Calculated properties

With transition-state theory on optB88-vdW//r2SCAN+rVV10, we obtain for the reaction N-H* + ZrCl4 → N-ZrCl3* + HCl on a-Si₃N₄ slab terminated by NH₂ (4.3 nm⁻²) and NH (4.3 nm⁻²) (1.16 nm² cell, gas at 10 Pa) (remark: not checked against measurements; its edge-sharing tetrahedra may be unusually reactive; one patch of a glass that a learned potential made; the slab has a lower form; with estimated vibrations) an Arrhenius activation energy of the gaseous product's desorption step, 250 °C of 0.41 eV and a log10 of the first-order rate constant for desorption of the gaseous product in s⁻¹ at 250 °C of 11.3.